formula	case	theory	remark	core-level C 1s binding-energy shift (relative to C bonded to 3 H and Si in gaseous SiHMe(OEt)2) [eV]
α-cristobalite SiO2(101) surface with 4.9 single silanol groups per nm²	C atom (in C3H9O4Si; bonded to 3 H and O) of the adsorbed product of the step O-SiHMe(OEt)* + O3 → O-SiH(OEt)(OOOMe)* (earlier: SiHMe(OEt)2 binds at O-H and loses OEt as EtOH), surface concentration Γ = 0.61 nm⁻²	HSE06 ΔSCF on r2SCAN+rVV10 geometries	not checked against measurements; the product may have lower forms	1.91